La4N2Se3 (C2/c), N(Se), Wyck. 4e, frac. coords 0 0.4 0.25, defect's lowest-energy growth limit by r2SCAN+rVV10 with HSE06 band edges -> energy of defect formation with the Fermi level at the gap centre 1.71 eV
calcium zinc oxysulfide (CaZnOS) (P63mc), S(O), defect formation energy minimized over growth conditions by r2SCAN with HSE06 band edges -> energy of defect formation with the Fermi level at the gap centre 1.02 eV